[r2SCAN+rVV10] H-covered Si(001)-2×1, strained by −3.0% in its plane, reaction Si2H6(g) + H* → SiH3* + SiH4(g) (exchange with a surface group; the molecule's Si atom gives one of its own H atoms to the leaving group, and takes the surface's) at a surface Si atom, 2.22 nm² supercell: zero-point correction to Ea from the adsorbed state = -0.05 eV, ZPE correction to the apparent activation barrier, measured from the separated reactants = -0.01 eV, zero-point energy correction to the adsorption energy before reaction = 0.04 eV, ZPE correction to the reaction energy, separated reactants → separated products = -0.01 eV